Calculated properties

Al3B4N5As2 (space group Imm2) | mBEEF | heat of formation: -0.6 eV per atom
In4GaScP6 (space group Pmm2) | rSCAN (remark: doubtful: it includes the strain energy of another functional's geometry) | heat of formation: -0.5 eV per atom
Mg4CdBeS6 (space group P2/m) | SCAN | heat of formation: -1.3 eV per atom
CsAg2AuS2 (space group C2/c) | DFT (r2SCAN) | heat of formation: -0.6 eV per atom
Y2OsPt3Si4 (space group P-4m2) | vdW-DF-C09 (remark: doubtful: it includes the strain energy of another functional's geometry) | heat of formation: -1.0 eV per atom
C22H12Se4 (space group P-1) | r²SCAN+D3(BJ) | heat of formation: 0.1 eV per atom
Mo2Co3Si4 (space group Imm2) | mBEEF (remark: doubtful: it includes the strain energy of another functional's geometry) | heat of formation: -0.3 eV per atom
MgCo2 (space group Fd-3m) | DFT (r2SCAN) | heat of formation: 0.0 eV per atom
CaCdPH (space group R-3m) | MS-B86bl (remark: doubtful: it includes the strain energy of another functional's geometry) | heat of formation: -0.6 eV per atom
HfVSn2S8 (space group P3m1), spins ferromagnetic | rVV10 | heat of formation: -0.9 eV per atom
Mg2Zn4S5Te (space group P3) | DFT (PBEsol) | heat of formation: -0.9 eV per atom
HfTiNb2Si4 (space group Pmmm) | rMS-RPBEl (remark: doubtful: it includes the strain energy of another functional's geometry) | heat of formation: -0.4 eV per atom
Mg2YPO6 (space group R3) | RPA@r²SCAN | heat of formation: -2.9 eV per atom
ScMn2Ga4 (space group I4/mmm) | DFT (r2SCAN) | heat of formation: -0.4 eV per atom
Au3AlSbP (space group P2_1/m) | TM (remark: doubtful: it includes the strain energy of another functional's geometry) | heat of formation: 0.0 eV per atom
In6AlAs2Bi5 (space group Cm) | DFT (r2SCAN) | heat of formation: -0.1 eV per atom
Al5As2Sb3 (space group R-3m) | hybrid DFT (HSE06) (remark: doubtful: it includes the strain energy of another functional's geometry) | heat of formation: -0.1 eV per atom
Li2WS4 (space group I-42m) | rev-vdW-DF2 | heat of formation: -0.9 eV per atom
tin monocarbide (SnC) (space group P3m1) | WC (remark: doubtful: it includes the strain energy of another functional's geometry) | heat of formation: 1.2 eV per atom
Ge13C (space group I-4m2) | DFT (r2SCAN) | heat of formation: 0.2 eV per atom
BiSb3As4Se4 (space group Cm) | rev-vdW-DF2 | heat of formation: -0.1 eV per atom
Ti2NbVSi4 (space group Pmmm) | DFT (LDA) | heat of formation: -0.5 eV per atom
FeIn3 (space group P4_2/mnm) | AM05 (remark: doubtful: it includes the strain energy of another functional's geometry) | heat of formation: 0.0 eV per atom
NiGe (space group F-43m) | hybrid DFT (HSE06) (remark: doubtful: it includes the strain energy of another functional's geometry) | heat of formation: 0.4 eV per atom
Mo2CdC (space group R3m) | PET-OMAD-S (machine-learned potential) | heat of formation: 0.0 eV per atom
NaLi2Ba3SbBi2 (space group Ima2) | SevenNet-l3i5 (machine-learned potential) | heat of formation: -0.8 eV per atom
Na2AgAuTe2 (space group P-6m2) | SCAN (remark: doubtful: it includes the strain energy of another functional's geometry) | heat of formation: -0.6 eV per atom
Ca2PdIrIn (space group Pnma) | PET-OMat-S (machine-learned potential) | heat of formation: -0.6 eV per atom
Hg2Cu2S3Te (space group Cm) | DFT (r2SCAN) | heat of formation: -0.2 eV per atom
Ti2IrAl3 (space group Cmmm) | DFT (LDA) (remark: doubtful: it includes the strain energy of another functional's geometry) | heat of formation: -0.6 eV per atom
Ti3NbO8 (space group Cmmm) | hybrid DFT (HSE06) (remark: doubtful: it includes the strain energy of another functional's geometry) | heat of formation: -2.8 eV per atom
Sr3Bi2S6 (space group R-3m) | MACE-MPA-0+D3(BJ) (machine-learned potential) | heat of formation: -1.5 eV per atom